DFT results

a-InGaZnO4 (low density, 5.53 g/cc), In atom (neighbours O at 2.06, 2.13, 2.14, 2.19 and 2.22 Å; nearest metal Ga at 3.00 Å; 3.96 Å from the defect) at an O vacancy (charge +2; the missing O was bonded to 3 In and 1 Ga; nearest metals In at 1.7 Å, Ga at 2.5 Å, In at 2.5 Å, In at 2.6 Å and Zn at 3.0 Å) by r2SCAN ΔSCF (remark: not checked against measurements; a learned potential made the glass; includes a lasting rearrangement of the glass; without the cell's charged background, about 0.2 eV higher per unit of positive charge) => core-level In 3d binding-energy shift (relative to its element's mean in the defect-free film) 0.20 eV